Calculated properties

crystal, symmetry, method, calculated lowest direct bandgap [eV], calculated SOC-corrected band gap [eV], calculated SOC-corrected minimum direct gap [eV]
BiO(NO3), "Aem2, orthorhombic", HSE06 hybrid DFT, 4.41, 3.68, 3.96